Simulation summary

Q: What does GGA-PBE give for a substitutional Ge impurity at the As site (site 4 of 6) in triclinic AlIn<sub>5</sub>As<sub>6</sub> (P1) (1 out of 12)?
A: The substitutional energy is 1.3 eV.

Task: estimate the RPBE result for P substituting for O (next to 1 Ti and 2 Zr) in ZrTiO4 (Pmc21) (1 in 16) (remark: doubtful: it includes the strain energy of another functional's geometry).
Answer: substitutional energy 6.1 eV

Q: What does GGA-PBEsol give for a substitutional vanadium impurity at the Ti site in rhombohedral TaTiC<sub>2</sub> (R-3m) (1 out of 7)?
A: The substitutional energy is 1.2 eV.

Q: What does PET-OMat-S+D3(BJ) (machine-learned potential) give for a substitutional Ge impurity at the P site in cubic ordered InAs<sub>0.75</sub>P<sub>0.25</sub> (P-43m) (1 out of 4)?
A: The substitutional energy is 1.0 eV.

Q: What does PBE+D3(BJ) give for a substitutional Ga impurity at the Si site (site 2 of 2) in 4H-silicon carbide (P6<sub>3</sub>mc) (1 out of 16) (remark: doubtful: it includes the strain energy of another functional's geometry)?
A: The substitutional energy is 2.7 eV.

Q: What does r2SCAN meta-GGA give for a substitutional Ge impurity at the In site (next to 2 As and 2 P) in monoclinic Ga<sub>4</sub>In<sub>2</sub>PAs<sub>5</sub> (Pm) (1 out of 4) (remark: doubtful: it includes the strain energy of another functional's geometry)?
A: The substitutional energy is 1.4 eV.

Task: estimate the GGA-PBEsol result for P substituting for C in C (I41/amd) (under -1% of biaxial strain in the (001) plane, 1 in 32).
Answer: substitutional energy 6.5 eV

Q: What does GGA-PBE give for a substitutional Cu impurity at the Mg site in tetragonal ordered Mg<sub>0.5</sub>Zn<sub>0.5</sub>O (P-4m2) (doped at 1 in 8, biaxially strained by +2% in the (001) plane)?
A: The substitutional energy is 4.9 eV.

Task: estimate the r2SCAN meta-GGA result for a substitutional Sb impurity at the Te site (next to 3 Cd and 1 Mg) in trigonal ordered Mg<sub>0.5</sub>Cd<sub>0.5</sub>Te (P3m1) (1 out of 18).
Answer: substitutional energy 2.0 eV

Q: What does PET-OMat-S (machine-learned potential) give for a substitutional Sn impurity at the Si site in cubic CoVSi (F-43m) (1 out of 8)?
A: The substitutional energy is 1.7 eV.

Task: estimate the PET-OMat-S (machine-learned potential) result for a substitutional La impurity at the Zr site in orthorhombic ZrMg<sub>2</sub>O<sub>4</sub> (Imma) (1 out of 4).
Answer: substitutional energy 3.7 eV

Task: estimate the GGA-PBEsol result for a substitutional Bi impurity at the Zr site (next to 3 C and 3 N) in rhombohedral Zr<sub>2</sub>Hf<sub>2</sub>CN<sub>3</sub> (R3m) (1 out of 8).
Answer: substitutional energy 7.1 eV

Task: estimate the optB88-vdW result for a substitutional Sn impurity at the W site (site 1 of 2) in monoclinic ordered W<sub>0.25</sub>Mo<sub>0.75</sub>N (Cm) (1 out of 4) (remark: doubtful: it includes the strain energy of another functional's geometry).
Answer: substitutional energy 4.7 eV

Q: What does PET-OMAD-S (machine-learned potential) give for a substitutional Cd impurity at the Al site (next to 12 Al) in tetragonal Al<sub>3</sub>Cu (P4/mmm) (1 out of 24)?
A: The substitutional energy is 0.5 eV.

Q: What does DFT-LDA give for Bi substituting for Sn in SnGe7 (Pmm2) (1 in 4) (remark: doubtful)?
A: The substitutional energy is 0.8 eV.

Q: What does PBE+rVV10L give for As substituting for Te (site 1 of 2) in Cu2CdGeTe4 (C2) (under +0.75% of biaxial strain in the (110) plane, 1 in 20) (remark: doubtful: it includes the strain energy of another functional's geometry)?
A: The substitutional energy is 0.7 eV.